Calculated properties

| Compound | Space group | Case | Method | Remark | Result |
|---|---|---|---|---|---|
| Ti6PtAu | Pm-3, No. 200 | palladium incorporated on the gold sublattice, 1 in 4 | PBEsol | - | density of states within about 0.4 eV of the Fermi energy 1.169 states/eV per atom |
| Sc6As5Te | C2/m | neutral Te-on-As antisite (site 1 of 3), 36-atom cell | r2SCAN+D3(BJ) | doubtful: the average over energy may be far from the value at the Fermi level itself, and can even change the other way | density of states within about 0.4 eV of the Fermi energy 0.252 states/eV per atom |
| NiAl6 (10-10) | R-3, No. 148 | 10.5 Å film | HSE06 | doubtful: it includes the strain energy of another functional's geometry | γ_surf 1.01 J/m² |
| WNi2 (10-10) | P6/mmm, No. 191 | 7.0 Å film | WC | - | workfunction 4.99 eV |